{"formula": "Sn3GeTe4", "sg": "P3m1", "xc": "LDA", "mean density of states in a window of roughly ±0.4 eV centred on EF [states/eV per atom]": 0.148}
{"formula": "hexagonal Zn₂La", "sg": "P6/mmm, #191", "xc": "rSCAN", "mean density of states in a window of roughly ±0.4 eV centred on EF [states/eV per atom]": 0.874}
{"formula": "trigonal In₃Al₃P₅Bi", "sg": "P3m1, #156", "xc": "HSE06", "mean density of states in a window of roughly ±0.4 eV centred on EF [states/eV per atom]": 0.102}
{"formula": "monoclinic Co₅Si", "sg": "P2/m, #10", "xc": "r²SCAN+rVV10", "mean density of states in a window of roughly ±0.4 eV centred on EF [states/eV per atom]": 0.761, "spin polarization P close to the Fermi level [%]": -56.53, "maximum local spin moment [Bohr magnetons]": 1.747}
{"formula": "Eu2O2S", "sg": "P-3m1", "xc": "MVS", "mean density of states in a window of roughly ±0.4 eV centred on EF [states/eV per atom]": 0.557, "spin polarization P close to the Fermi level [%]": 99.02, "maximum local spin moment [Bohr magnetons]": 5.971}
{"formula": "orthorhombic Ga₂Ir₄ZrHf", "sg": "Cmmm, #65", "xc": "SCAN", "mean density of states in a window of roughly ±0.4 eV centred on EF [states/eV per atom]": 0.227}
{"formula": "orthorhombic Zr₂HfSc₉", "sg": "Immm, #71", "xc": "HSE06", "mean density of states in a window of roughly ±0.4 eV centred on EF [states/eV per atom]": 1.241, "excess enthalpy over a mechanical mixture of I4/mmm Sc₃Zr and I4/mmm Sc₃Hf [meV per atom]": 0.408}
{"formula": "tetragonal Co₂YbGe₂", "sg": "I4/mmm, #139", "xc": "rev-vdW-DF2", "mean density of states in a window of roughly ±0.4 eV centred on EF [states/eV per atom]": 0.558}
{"formula": "ScMnRuSi2", "sg": "I-4m2", "xc": "HSE06", "mean density of states in a window of roughly ±0.4 eV centred on EF [states/eV per atom]": 0.307, "spin polarization P close to the Fermi level [%]": 5.18, "highest zone-center phonon frequency of the computed cell [cm-1]": 483.2, "maximum local spin moment [Bohr magnetons]": 3.584}
{"formula": "hexagonal Nb₂Zr₃MoN₆", "sg": "P6̄m2, #187", "case": "on the lattice of HfZr3Nb2N6", "xc": "optB88-vdW", "mean density of states in a window of roughly ±0.4 eV centred on EF [states/eV per atom]": 0.497}
{"formula": "orthorhombic Au₂Pt₃PdHf₂", "sg": "C222, #21", "xc": "r²SCAN", "mean density of states in a window of roughly ±0.4 eV centred on EF [states/eV per atom]": 0.275, "highest zone-center phonon frequency of the computed cell [cm-1]": 177.8, "excess enthalpy over a mechanical mixture of I4/mmm HfPd₂Au and I4/mmm HfPt₂Au [meV per atom]": -8.550}
{"formula": "orthorhombic MoZrS₄", "sg": "Pmmn, #59", "case": "+3.6% uniaxial strain along [100]", "xc": "r²SCAN+D3(BJ)", "mean density of states in a window of roughly ±0.4 eV centred on EF [states/eV per atom]": 0.563, "strain energy [meV per atom]": 11.36, "σ_uniaxial (tensile > 0) [GPa]": 4.683}
{"formula": "trigonal ordered PtS₀.₇₅Se₁.₂₅", "sg": "P3m1, #156", "xc": "HSE06+D3(BJ)", "remark": "doubtful: it relaxed to a cell whose proportions differ from the given one's by over 8%", "mean density of states in a window of roughly ±0.4 eV centred on EF [states/eV per atom]": 0.163}
{"formula": "trigonal ReNb₂ZrS₈", "sg": "P3m1, #156", "case": "-1.6% biaxial strain in the (0001) plane", "xc": "rVV10", "remark": "doubtful: the cells may be in different spin or electronic states, so their differences needn't come from the stated change", "mean density of states in a window of roughly ±0.4 eV centred on EF [states/eV per atom]": 0.621, "spin polarization P close to the Fermi level [%]": 2.56, "maximum local spin moment [Bohr magnetons]": 0.207}
{"formula": "HfNbSi4C6", "sg": "Cm", "xc": "r²SCAN", "mean density of states in a window of roughly ±0.4 eV centred on EF [states/eV per atom]": 0.298}
{"formula": "monoclinic ordered Cd₀.₅Zn₀.₅Ag", "sg": "C2/m, #12", "xc": "PBEsol", "mean density of states in a window of roughly ±0.4 eV centred on EF [states/eV per atom]": 0.249, "highest zone-center phonon frequency of the computed cell [cm-1]": 181.0}